[RPBE] β-Sn (101)[010] symmetric tilt grain boundary (remark: the same calculation in r2SCAN missed its lab check; may depend on the cell's size; sensitive to the k-points): grain boundary formation energy = 0.055 J m⁻²
[RPBE] hcp-Zr symmetric tilt GB, GB plane (22-43), tilt axis [1-100] (remark: the same calculation in r2SCAN missed its lab check; may depend on the cell's size; the boundary is a wide layer): grain boundary formation energy = 0.573 J m⁻²
[r²SCAN] Σ67 (337)[1-10] symmetric tilt grain boundary in rock-salt MgO (remark: not checked against measurements): grain boundary formation energy = 2.585 J m⁻², excess volume per unit area = 0.96 angstrom